Simulation summary

WTeSe6 [No. 148] / PET-OMAD-S (machine-learned potential) / lowest q = 0 optical phonon frequency ν_opt (minus sign if imaginary) 61.81 cm^-1
ZrN [No. 194], under biaxial strain of +3% in the (0001) plane, other dimensions fixed / LDA / lowest q = 0 optical phonon frequency ν_opt (minus sign if imaginary) 164.3 cm^-1
TaSbO5 [No. 107] / CHGNet 0.3.0 (machine-learned potential) / lowest q = 0 optical phonon frequency ν_opt (minus sign if imaginary) 78.97 cm^-1
NiW [No. 123] / CHGNet 0.3.0 (machine-learned potential) / lowest q = 0 optical phonon frequency ν_opt (minus sign if imaginary) 124.6 cm^-1
Ru2AsSe [No. 25] / LDA / lowest q = 0 optical phonon frequency ν_opt (minus sign if imaginary) 53.95 cm^-1
SnNiCu [No. 139] / PBEsol / lowest q = 0 optical phonon frequency ν_opt (minus sign if imaginary) 106.8 cm^-1
cubic TiBaO3 / PBE / lowest q = 0 optical phonon frequency ν_opt (minus sign if imaginary) -248.4 cm^-1
ZnSnO3 [R32] / SevenNet-0 (machine-learned potential) / lowest q = 0 optical phonon frequency ν_opt (minus sign if imaginary) 80.47 cm^-1
TaCrN2 [P3m1] / MACE-MPA-0 (machine-learned potential) / lowest q = 0 optical phonon frequency ν_opt (minus sign if imaginary) 111.1 cm^-1
zinc-blende BP [No. 216], -1.5% uniaxial deformation along [111] / PET-OMat-S (machine-learned potential) / lowest q = 0 optical phonon frequency ν_opt (minus sign if imaginary) 803.5 cm^-1
Hf2Nb2TiC5 [R3m] / SevenNet-l3i5 (machine-learned potential) / lowest q = 0 optical phonon frequency ν_opt (minus sign if imaginary) 81.40 cm^-1
SnGe6Pb [No. 6] / MACE-MPA-0 (machine-learned potential) / lowest q = 0 optical phonon frequency ν_opt (minus sign if imaginary) 38.82 cm^-1